Computed values

Pt2Sn5(10-11) slab (R-3m), d_slab = 3.9 Å by PET-MAD-S 1.6 (machine-learned potential) -> specific surface energy 0.6 J m-2
SrAgSbSe3 (P21/m) by PET-OMat-S+D3(BJ) (machine-learned potential) -> volume per atom 26 Å³ per atom
YNbO4 (P2/c), Ta substituting for Nb, 1 in 4 by PBE0 -> calculated widest band gap in the vicinity of the Fermi level 5.937 eV, calculated energy separation between the highest filled and lowest empty states 5.937 eV; vs expt.: undoped YNbO4 (C2/c): band gap = 4.1 eV
Fr3KBr3Cl (Amm2) by GGA-PBEsol -> bulk modulus B 13 GPa
SrFeGa4 (Pmma), Ge substituting for Ga (4-fold site), 1 in 16 by GGA-PBEsol (remark: doubtful: a label or description may not fit the structure that was computed) -> substitution energy E_sub -0.1 eV
PdCo2Ta4Se12, neutral antisite tantalum on the cobalt sublattice in a sheet, 38-atom supercell by r²SCAN (remark: doubtful) -> electron work function 4.9 eV
CaBe2N2 (I4/mcm), (100) surface, 11.1 Å film by LDA -> ionization potential 5.5 eV
RbAuBr4 (P21/c), (001) surface, 8.7 Å film by sX-LDA -> electron affinity (EA) 5.5 eV